We ran r2SCAN on Fe<sub>2</sub>Si<sub>2</sub>Th (I4/mmm) and found that its Fermi-level density of states is 0.48 per eV per atom.
When Al<sub>4</sub>Fe<sub>2</sub>Sc (I4/mmm) is calculated with r2SCAN, the Fermi-level density of states is 0.53 per eV per atom.
When AuBaSb (I4<sub>1</sub>md) is calculated with r2SCAN+rVV10, the Fermi-level density of states is 0.034 per eV per atom.
When Au<sub>2</sub>Zn (Immm) is calculated with r2SCAN, the Fermi-level density of states is 0.25 per eV per atom.
When Ca<sub>2</sub>GaN (Cmcm) is calculated with r2SCAN, the Fermi-level density of states is 0.31 per eV per atom.
When Ag<sub>6</sub>AlZn<sub>2</sub> (C2/c) is calculated with r2SCAN, the Fermi-level density of states is 0.25 per eV per atom.
We ran r2SCAN on AgMgZnZr (F-43m) and found that its Fermi-level density of states is 0.41 per eV per atom.
When CoCu<sub>5</sub>Sc<sub>6</sub> (Immm) is calculated with r2SCAN, the Fermi-level density of states is 0.64 per eV per atom.
When Pd8Zn2Se (Immm) is calculated with r2SCAN, the Fermi-level density of states is 0.36 per eV per atom.
When Al<sub>3</sub>GeLa<sub>2</sub>Pd<sub>4</sub> (P-4m2) is calculated with r2SCAN, the Fermi-level density of states is 0.61 per eV per atom.
We ran r2SCAN on Cr<sub>3</sub>S<sub>4</sub> (P6<sub>3</sub>/m) and found that its Fermi-level density of states is 0.45 per eV per atom.
When AgCa<sub>3</sub>Cu (P2<sub>1</sub>/m) is calculated with r2SCAN, the Fermi-level density of states is 0.62 per eV per atom.
When Br<sub>6</sub>CsV<sub>2</sub> (C2/m) is calculated with r2SCAN+U+rVV10, the Fermi-level density of states is 0.41 per eV per atom.
When 1T-VSe2 (P-3m1) is calculated with r2SCAN+rVV10, the Fermi-level density of states is 0.45 per eV per atom.
When BiIn<sub>4</sub>Te<sub>2</sub> (I4<sub>1</sub>/amd) is calculated with r2SCAN+rVV10, the Fermi-level density of states is 0.43 per eV per atom.
We ran r2SCAN on PdSi<sub>3</sub>Sr<sub>2</sub> (Fmmm) and found that its Fermi-level density of states is 0.35 per eV per atom.
We ran r2SCAN+rVV10 on STeZr (P6<sub>3</sub>mc) and found that its Fermi-level density of states is 0.042 per eV per atom.
When AlFe<sub>9</sub>La<sub>2</sub> (Cmmm) is calculated with r2SCAN, the Fermi-level density of states is 0.87 per eV per atom.
We ran r2SCAN on Ba7Al4Ge9 (Fmm2) and found that its Fermi-level density of states is 0.37 per eV per atom.
When B<sub>7</sub>Tb<sub>3</sub>W (Cmcm) is calculated with r2SCAN, the Fermi-level density of states is 0.13 per eV per atom.
We ran r2SCAN on Ti3MnIr2 (P4/mmm) and found that its Fermi-level density of states is 0.75 per eV per atom.
We ran r2SCAN on Y6RhCu5 (Cmmm) and found that its Fermi-level density of states is 0.65 per eV per atom.
When La2ScIn (P4/mmm) is calculated with r2SCAN, the Fermi-level density of states is 0.93 per eV per atom.
We ran r2SCAN on Ba<sub>2</sub>GaMg<sub>6</sub>Pd (R-3m) and found that its Fermi-level density of states is 0.44 per eV per atom.
When molybdenum mononitride (P6<sub>3</sub>/mmc) is calculated with r2SCAN, the Fermi-level density of states is 0.34 per eV per atom.
When Ga<sub>13</sub>Ta<sub>5</sub> (Cmmm) is calculated with r2SCAN, the Fermi-level density of states is 0.26 per eV per atom.
We ran r2SCAN on Ag<sub>5</sub>Mg<sub>2</sub>Sn<sub>2</sub> (Amm2) and found that its Fermi-level density of states is 0.32 per eV per atom.
We ran r2SCAN on Cu<sub>4</sub>P<sub>2</sub>Sr (P4<sub>2</sub>/mnm) and found that its Fermi-level density of states is 0.19 per eV per atom.
We ran r2SCAN on Ba<sub>3</sub>Ga<sub>4</sub>Pd<sub>2</sub> (P-6m2) and found that its Fermi-level density of states is 0.62 per eV per atom.
When V5Ru6Ge (P2/m) is calculated with r2SCAN, the Fermi-level density of states is 0.50 per eV per atom.
We ran r2SCAN on Ca2SiN2 (Cmce) and found that its Fermi-level density of states is 0.044 per eV per atom.
We ran r2SCAN on Ge<sub>3</sub>Ni<sub>12</sub>Sb (P4/mmm) and found that its Fermi-level density of states is 0.33 per eV per atom.